Q: What does SevenNet-0 (machine-learned potential) give for BaNa2GeSSe3 [Cm] (-1% biaxial strain in the (001) plane)?
A: The average volume per atom is 27.7 Å³/atom.

Q: What does GGA-PBEsol give for TiMo8 [I4/mmm]?
A: The elastic tensor component C33 is 464.6 GPa, the elastic tensor component C44 is 96.39 GPa, the ν (Hill average) is 0.307, the polycrystalline longitudinal sound velocity is 6.473 km s⁻¹, the vt (polycrystal) is 3.418 km s⁻¹ and the θD from the mean sound velocity is 458.2 K.

Task: estimate the GLLB-SC result for Mg2Al2Se5 [P-3m1] (at 3 GPa) (remark: doubtful: the result may have an error that comes from the set-up or the analysis).
Answer: effective mass of electrons 0.39 m₀

Task: estimate the vdW-DF3-opt2 result for MgPtNiIn [F-43m] (+2% uniaxial strain along [111]).
Answer: average volume per atom 15.8 Å³/atom

Task: estimate the MACE-MPA-0 (machine-learned potential) result for Zr3NbGa2C2 [P-3m1] (P-3m1 order with 0% unlike pairs).
Answer: energy relative to the ordered P3m1 structure 4.981 meV atom⁻¹

Task: estimate the r2SCAN meta-GGA result for La6ZnCuAl6Si4 [P-62m].
Answer: formation enthalpy -0.59 eV/atom

Task: estimate the DFT-LDA result for C4H10N4O2 [P-1] (remark: doubtful).
Answer: orientationally averaged effective hole mass (harmonic average) 6.239 m₀

Q: What does GGA-PBEsol give for YGaCl6 [R-3] (on the lattice of BiGaCl6)?
A: The computed band-gap energy is 2.82 eV.